{"compound": "Al4Mo", "space_group": "Cm", "system": "Zn_{Al} defect (site 1 of 7), 1/24 substitution", "method": "PBEsol", "ΔE_sub [eV]": 0.93}
{"compound": "Sn5Cu3Au3Pd", "space_group": "Cm", "system": "V_{Sn}^0 defect (site 1 of 5), 36 atoms per supercell, pure elements as reference", "method": "r2SCAN+SOC", "remark": "doubtful: it includes the strain energy of another functional's geometry", "formation enthalpy [eV]": 1.42}
{"compound": "Al2CoTi", "system": "thin film exposing the (11-20) face, roughly 8 angstroms thick, using the ordered phase's crystallographic axes, outermost aluminum atoms replaced by germanium", "method": "r2SCAN", "remark": "doubtful: the run may have ended in a false, metastable or unconverged electronic or spin state", "magnetic moment [μ_B/atom]": 0.50}
{"compound": "NiRh4Si2(0001)", "space_group": "R-3m", "system": "13.1 Å thick", "method": "vdW-DF-C09", "work function [eV]": 4.31}